Computed values

trigonal Ga$_{6}$Sn$_{2}$GeSe$_{9}$ (space group P31m)
functional: r2SCAN+rVV10 with independent particles and HSE06's gap
spread of the onset of absorption between polarisations: 0.84 eV
electronic permittivity by independent particles: 7.70
limiting solar efficiency of a film 500 nm thick: 19.2 %
absorption coefficient at 589 nm: 1.33 per μm

SrCu2Be (space group R-3m)
functional: isotropic Eliashberg theory in r2SCAN
superconducting temperature by isotropic Eliashberg theory: 0.6 K

Ni12O13 (space group R-3)
functional: HSE06 hybrid DFT
remark: the magnetic order is undecided
net moment: 0.00 μB/atom

orthorhombic Pa$_{3}$Rh$_{3}$Sb$_{4}$ (space group Imm2)
functional: HSE06 hybrid DFT
computed band gap: 0.00 eV

cubic TiRu$_{2}$Be (space group Fm$\bar{3}$m)
functional: r2SCAN meta-GGA
energy of formation: -0.43 eV/atom

monoclinic LaPrGd$_{2}$Cu$_{2}$TiO$_{10}$ (space group P2$_{1}$)
functional: r2SCAN+U
remark: 4f moments left out
net moment: 0.00 μB/atom

orthorhombic Li$_{2}$In$_{3}$Sn$_{3}$(100) surface (space group Imm2)
functional: r2SCAN meta-GGA
surface energy: 0.59 J/m2

Ba2InUS6 (space group P21/c)
functional: derived from Berry phases for the Born charges (r2SCAN)
mean Born charge of In: 4.82 e